rev-vdW-DF2 gives chd adsorbed on Ru(0001) precovered with 1.3 cod per nm² (1.59 nm² cell, chd: 1,3-cyclohexadiene, cod: 1,5-cyclooctadiene) (remark: an adsorbed state may be short-lived) a net atoms-in-molecules (AIM) charge of the adsorbate of -0.43 e, an adsorption-induced work function shift Δφ of -0.32 eV and a top harmonic vibrational frequency of the adsorbed species of 3034 cm⁻¹. rev-vdW-DF2 gives CH3 adsorbed on CH2CHCH2-precovered Mo(321) with 2.7 CH2CHCH2 per nm² (surface cell area 1.11 nm²) a net atoms-in-molecules (AIM) charge of the adsorbate of -0.50 e, an adsorption-induced work function shift Δφ of -0.01 eV and a top harmonic vibrational frequency of the adsorbed species of 2952 cm⁻¹. r²SCAN+rVV10 gives GeCl4/Si(111):H, with each top-layer Si bonded to a single H (intact molecule, surface coverage 0.87 nm^-2) a net QTAIM charge of the adsorbate of -0.01 e and an adsorbate-induced shift of the vacuum level of -0.03 eV. rev-vdW-DF2 predicts that CCHC on the (211) surface of iridium precovered with 5.5 oxygen atoms per nm² (surface cell area 1.09 nm²) has a net atoms-in-molecules (AIM) charge of the adsorbate of -0.60 e, an adsorption-induced work function shift Δφ of -0.09 eV and a top harmonic vibrational frequency of the adsorbed species of 3070 cm⁻¹. rev-vdW-DF2 gives RhO(acac) on Rh(100) (acac: acetylacetonate) a net atoms-in-molecules (AIM) charge of the adsorbate of -1.05 e, a work function shift on adsorption at 1 adsorbate per 1.16 nm² of -0.79 eV and a top harmonic vibrational frequency of the adsorbed species of 3041 cm⁻¹. r²SCAN+rVV10 gives NO adsorbed on Ge(100)-(2×1), with one OH and one H on each dimer, and every OH on the same side of the row (coverage 0.78 per nm², intact) (remark: at best metastable, as a reacted form is lower in r2SCAN+rVV10) a net QTAIM charge of the adsorbate of -0.04 e, an adsorbate-induced shift of the vacuum level of -0.01 eV and a magnitude of the net Hirshfeld spin moment on the adsorbate of 0.93 μ_B. rev-vdW-DF2 gives Ru/Si-terminated CsCl-type RuSi(110) precovered with 14.4 Si per nm², with CH3C(C)C(C)CH3 adsorbed (surface cell area 0.97 nm²) (remark: the surface itself rearranges; the layer rearranges into a higher form than its reference, and a lower one may exist) a net atoms-in-molecules (AIM) charge of the adsorbate of -3.74 e, an adsorption-induced work function shift Δφ of -0.52 eV and a top harmonic vibrational frequency of the adsorbed species of 3041 cm⁻¹. rev-vdW-DF2 predicts that SiH2I2 adsorbed on Si-terminated PtSi(011) (axes b < a < c) with 10.1 F per nm² adsorbed beforehand (surface cell area 1.58 nm²) (remark: the surface itself rearranges; the layer rearranges into a lower form than its reference; an adsorbed state may be short-lived; it may split as it lands; the layer has a lower arrangement that the search missed; may include a further rebuilding of the surface) has a net atoms-in-molecules (AIM) charge of the adsorbate of 0.08 e, an adsorption-induced work function shift Δφ of -0.03 eV and a top harmonic vibrational frequency of the adsorbed species of 2191 cm⁻¹.